First-principles data

When monoclinic BaSr2Zn3O6 [C2, no. 5] (under 1.5 GPa pressure) is calculated with r2SCAN, the distance from Zn to its farthest first-shell neighbor is 2.018 Å and the relative volume change is -1.493 %. We ran r2SCAN on orthorhombic MgZnO2 [Pmmn, no. 59] and found that its distance from Zn to its farthest first-shell neighbor is 2.153 Å. We ran r2SCAN on orthorhombic BeZn4Se3Te2 [Imm2, no. 44] and found that its distance from Zn to its farthest first-shell neighbor is 2.605 Å. We ran r²SCAN+D3(BJ) on orthorhombic ZnBiI [Cmcm, no. 63] (+1.6% axial strain in the [001] direction) and found that its distance from Zn to its farthest first-shell neighbor is 2.695 Å and its strain averaged over the two transverse directions is -0.649 %.